| crystal | system | theory | remark | initial-state In 1s core-level binding energy shift relative to the In average in the defect-free film [eV] | initial-state ΔBE(In 1s) vs. the same atom without the defect [eV] |
|---|---|---|---|---|---|
| amorphous multicomponent oxide with In, Ga and Zn cations in a mole ratio of 4:1:1 | In atom (bonded to 5 O; 3.14 Å from the defect) at an O vacancy with one H 2.5 Å away (charge -1; as H on metal; the missing O was bonded to 4 In; the metals nearest to the vacant site are In at 1.9 Å, In at 2.0 Å, In at 2.0 Å, In at 2.4 Å and In at 3.7 Å) | DFT (r2SCAN) | not checked against measurements; a learned potential made the glass; the structure isn't a minimum in HSE06; it may ionize in a larger cell; metals trap two of the electrons, and in HSE06 such forms are almost never as stable as charge +1; includes a lasting rearrangement of the glass; without the cell's charged background, about 0.2 eV higher per unit of positive charge; with the core hole its sign may differ | 0.48 | -0.05 |